First-principles data

Compound	Case	Method	Remark	Result
bare Cu(111)	(cyclopentadienyl)tris(dimethylamido)hafnium adsorbed on a full inhibitor layer of isopropanol (bound by iPrOH → C3H7O* + ½ H2; 3.4 per nm²), 1.48 nm² cell, gas at 10 Pa	transition-state theory on optB88-vdW//r2SCAN+rVV10	not checked against measurements; with estimated vibrations	log10 θ_mol,eq (fractional, non-reactive) at 250 °C -7.8
bare tungsten(110)	H2 adsorbed on a full inhibitor layer of CF3COOH (bound by CF3COOH → C2OF3* + O* + ½ H2; 3.4 per nm²), at a gas pressure of 10 Pa, in a 1.48 nm² simulation cell	transition-state theory on optB88-vdW//r2SCAN+rVV10	r2SCAN+rVV10 missed its lab check on layers' densities and losses	log10 θ_mol,eq (fractional, non-reactive) at 250 °C -11.2
a-HfO₂ with a surface OH coverage of 6.7 per nm²	(cyclopentadienyl)tris(dimethylamido)zirconium adsorbed on a full inhibitor layer of aniline (bound by aniline + OH* → C6H6N* + H2O; 4.2 per nm²), at a gas pressure of 10 Pa, in a 1.19 nm² simulation cell	transition-state theory on HSE06-D3(BJ)//r2SCAN+rVV10	not checked against measurements; one patch of a glass that a learned potential made; with estimated vibrations	log10 θ_mol,eq (fractional, non-reactive) at 250 °C -8.3
bare TiN(100) slab	Si2Cl6 adsorbed on a full inhibitor layer of aniline (bound by aniline → C6H6N* + ½ H2; 4.5 per nm²), at a gas pressure of 10 Pa, in a 1.78 nm² simulation cell	transition-state theory on optB88-vdW//r2SCAN+rVV10	not checked against measurements; its electronic state is in doubt; with estimated vibrations	log10 θ_mol,eq (fractional, non-reactive) at 400 °C -9.8
α-cristobalite SiO2(101) with 4.9 Si-H per nm²	tetrakis(ethylmethylamido)hafnium adsorbed, 1.63 nm² cell, gas at 10 Pa	transition-state theory on HSE06-D3(BJ)//r2SCAN+rVV10	not checked against measurements	log10 θ_mol,eq (fractional, non-reactive) at 250 °C -7.5